According to HSE, ScRuPtSn (space group I-4m2) has an electronic density of states near the Fermi level (within about 0.4 eV) of 0.204 states/eV per atom. According to optB88-vdW, a lanthanum atom occupying a barium lattice site (LaBa) (12-fold site) in IrSr6Ba8 (space group R-3, rhombohedral) (1 in 16) has an electronic density of states near the Fermi level (within about 0.4 eV) of 1.141 states/eV per atom. At the r2SCAN+D3(BJ) level, a silicon atom occupying a tin lattice site (SiSn) (site 5 of 5) in Sn5Ge11 (space group Pm, monoclinic) (1 in 10) shows a substitution energy of -0.1 eV. At the DFT-LDA level, a neutral nitrogen vacancy defect (VN) in Ni2LaGeN (space group C2/c, monoclinic) (30-atom cell, from the pure elements) (remark: doubtful: it includes the strain energy of another functional's geometry) shows a ΔE_f of 1.9 eV.